Simulation summary

| compound | space group | system | method | result |
|---|---|---|---|---|
| kotulskite (PdTe) | P63/mmc, #194 | - | HSE12 | lowest ω_opt(Γ) (< 0 if imaginary) 77.89 cm-1 |
| NiAs-type IrSn | P63/mmc | +1% biaxial strain in the (11-20) plane | DFT (PBEsol) | lowest ω_opt(Γ) (< 0 if imaginary) 102.3 cm-1 |
| Pd4PtNiMg6 | I4/mmm, #139 | +1.6% uniaxial strain along [001], other dimensions held | DFT (PBEsol) | lowest ω_opt(Γ) (< 0 if imaginary) 79.77 cm-1 |
| Al2NP | P-4m2 | - | DFT (PBEsol) | lowest ω_opt(Γ) (< 0 if imaginary) 209.8 cm-1 |
| Pd3NbMg2 | P4/mmm, #123 | - | DFT (PBEsol) | lowest ω_opt(Γ) (< 0 if imaginary) 83.68 cm-1 |
| Zn4S2SeTe | R3m | - | DFT (PBEsol) | lowest ω_opt(Γ) (< 0 if imaginary) 37.73 cm-1 |
| CoSrO6Br | P312, #149 | +1% uniaxial strain along [0001] | DFT (PBEsol) | lowest ω_opt(Γ) (< 0 if imaginary) 120.3 cm-1 |
| SrPbF4 | R-3m | - | DFT (PBEsol) | lowest ω_opt(Γ) (< 0 if imaginary) 67.34 cm-1; average high-frequency dielectric constant 2.835; lattice thermal conductivity (κxx + κyy + κzz)/3 at 300 K 2.474 W/mK; lattice contribution to the thermal conductivity normal to the c axis at 300 K 2.600 W/mK; lattice contribution to the c-axis thermal conductivity at 300 K 2.223 W/mK; average lattice thermal conductivity of the isotopically pure crystal at 300 K 2.475 W/mK |
| BiSr3Br3 | Pm-3m, #221 | - | PET-MAD-S 1.6 (machine-learned potential) | lowest ω_opt(Γ) (< 0 if imaginary) 39.68 cm-1 |
| PtH2Br2 | Cmmm, #65 | - | DFT-LDA | lowest ω_opt(Γ) (< 0 if imaginary) 76.58 cm-1 |
| Mg4RbP2As | P4/mmm, #123 | - | PBEsol+D3(BJ) | lowest ω_opt(Γ) (< 0 if imaginary) 55.17 cm-1 |
| Nb3B4 | Immm, #71 | - | SevenNet-l3i5 (machine-learned potential) | lowest ω_opt(Γ) (< 0 if imaginary) 135.5 cm-1 |
| Ti3Si4C7 | R3m | - | PET-OMat-S (machine-learned potential) | lowest ω_opt(Γ) (< 0 if imaginary) 51.63 cm-1 |
| Ir3Mg | Imm2, #44 | - | DFT (PBEsol) | lowest ω_opt(Γ) (< 0 if imaginary) 121.8 cm-1 |
| CsPbGaCl6 | P312 | - | DFT (r2SCAN) | lowest ω_opt(Γ) (< 0 if imaginary) -35.25 cm-1; average high-frequency dielectric constant 2.752; mean long-wavelength refractive index 1.659; extraordinary minus ordinary refractive index -0.163 |
| Al4AgCuIr2 | C222, #21 | - | hybrid DFT (HSE06) | lowest ω_opt(Γ) (< 0 if imaginary) 94.53 cm-1 |
| Sn2CdZnP2As2 | C2, #5 | +3% uniaxial strain along [001], other dimensions held | PET-MAD-S 1.6 (machine-learned potential) | lowest ω_opt(Γ) (< 0 if imaginary) 66.66 cm-1 |
| Li2BeBr4 | I-42m, #121 | - | DFT (PBEsol) | lowest ω_opt(Γ) (< 0 if imaginary) 41.83 cm-1; average high-frequency dielectric constant 2.953; mean long-wavelength refractive index 1.718; extraordinary minus ordinary refractive index 0.010 |
| TiZr2Se3S3 | P1 | on the lattice of HfZr2Se3S3 | rVV10 | lowest ω_opt(Γ) (< 0 if imaginary) 43.91 cm-1 |
| AlRh2Hf | Fm-3m, #225 | - | hybrid DFT (HSE06) | lowest ω_opt(Γ) (< 0 if imaginary) 152.1 cm-1 |
| Ni2RuFeY4 | I4/mmm, #139 | - | DFT (PBEsol) | lowest ω_opt(Γ) (< 0 if imaginary) 86.51 cm-1 |
| GaZn2Ca3 | P4/mmm, #123 | +0.5% biaxial strain in the (100) plane | hybrid DFT (HSE06) | lowest ω_opt(Γ) (< 0 if imaginary) 79.69 cm-1 |
| Co2N | Pnnm, #58 | +0.8% biaxial strain in the (001) plane | DFT (r2SCAN) | lowest ω_opt(Γ) (< 0 if imaginary) 114.2 cm-1 |
| Mg2SnRb2Te4 | C2/m, #12 | - | DFT (r2SCAN) | lowest ω_opt(Γ) (< 0 if imaginary) 19.36 cm-1 |